1. CsScS2 (space group C2/c): GGA-PBEsol enthalpy of formation -1.64 eV per atom
2. Al8AsN7 (space group #216): r2SCAN+rVV10 (remark: doubtful: it includes the strain energy of another functional's geometry) enthalpy of formation -1.31 eV per atom
3. TiSiO4 (space group #65): DFT-LDA (remark: doubtful: it includes the strain energy of another functional's geometry) enthalpy of formation -3.17 eV per atom
4. AgAlS2 (space group C2/c): GGA-PBEsol (remark: doubtful: it relaxed to a cell whose proportions differ from the given one's by over 8%) enthalpy of formation -0.66 eV per atom
5. In3Al2P2Sb3 (space group R3m): GAM enthalpy of formation 0.18 eV per atom
6. Al3PTe2 (space group #139): GGA-PBEsol enthalpy of formation -0.24 eV per atom
7. lutetium aluminum silicide LuAlSi2 (space group #164): SevenNet-l3i5 (machine-learned potential) enthalpy of formation -0.38 eV per atom
8. titanium tantalum silicide TiTaSi (space group #129): TM enthalpy of formation -0.59 eV per atom
9. GaBP2 (space group #8): PBEsol+D3 enthalpy of formation -0.30 eV per atom
10. francium cesium copper bromide Fr3CsCuBr3 (space group #38): vdW-DF2 enthalpy of formation -1.50 eV per atom
11. platinum palladium silver silicide PtPdAgSi (space group #99): r2SCAN+SOC (remark: doubtful: it includes the strain energy of another functional's geometry) enthalpy of formation -0.37 eV per atom
12. magnesium mercury telluride Mg2Hg5Te7 (space group #160): HSE (remark: doubtful: it includes the strain energy of another functional's geometry) enthalpy of formation -0.50 eV per atom
13. MgCuPtAl intermetallic (space group #216): OFR2 enthalpy of formation -0.60 eV per atom
14. hafnium titanium niobium nitride Hf2TiNbN (space group #123): GGA-PBEsol enthalpy of formation -0.77 eV per atom
15. Pt2Ag5 intermetallic (space group #12): PET-OMat-S (machine-learned potential) enthalpy of formation 0.00 eV per atom
16. tungsten telluride W3Te (space group #223): r2SCAN-L enthalpy of formation 0.88 eV per atom
17. titanium zinc antimonide Ti6ZnSb2 (space group #189): rMS-RPBEl enthalpy of formation -0.41 eV per atom
18. InGa2Al2P5 (space group I-4m2): r²SCAN enthalpy of formation -0.57 eV per atom
19. LiMn2IO6 (space group #146): WC (remark: doubtful: it includes the strain energy of another functional's geometry) enthalpy of formation -1.23 eV per atom
20. HgSc2SeTe3 (space group P1): PET-OMat-S (machine-learned potential) enthalpy of formation -0.81 eV per atom
21. magnesium mercury sulfide MgHg3S4 (space group #121): revTPSS (remark: doubtful: it includes the strain energy of another functional's geometry) enthalpy of formation -0.42 eV per atom
22. barium magnesium silicide BaMg2Si2 (space group #139): MS2 (remark: doubtful: it includes the strain energy of another functional's geometry) enthalpy of formation -0.36 eV per atom
23. Ge3S2Se2Te2 (space group #156): r2SCAN+rVV10 enthalpy of formation -0.10 eV per atom
24. cesium palladium sulfide Cs2PdS2 (space group #71): r2SCAN+D3(BJ)-ATM enthalpy of formation -1.13 eV per atom
25. Z-phase TaCrN: MACE-MPA-0 (machine-learned potential) enthalpy of formation -0.81 eV per atom
26. Sc2NS (space group #166): GGA-PBEsol enthalpy of formation -2.03 eV per atom
27. magnesium niobium sulfide Mg4NbS5 (space group #87): AM05 (remark: doubtful: it includes the strain energy of another functional's geometry) enthalpy of formation -1.09 eV per atom
28. sodium magnesium phosphide NaMgP (space group #187): PET-OMAD-S (machine-learned potential) enthalpy of formation -0.40 eV per atom
29. TaVCN (space group P-3m1): GAM enthalpy of formation 0.04 eV per atom
30. LuCo4Ga intermetallic (space group #216): GGA-PBEsol enthalpy of formation -0.22 eV per atom
31. chromium cadmium indium fluoride CrCdInF6 (space group #149): DFT-LDA (remark: doubtful: it relaxed to a cell whose proportions differ from the given one's by over 8%) enthalpy of formation -2.37 eV per atom
32. scandium gold germanide ScAuGe (space group #216): MS2 enthalpy of formation -0.76 eV per atom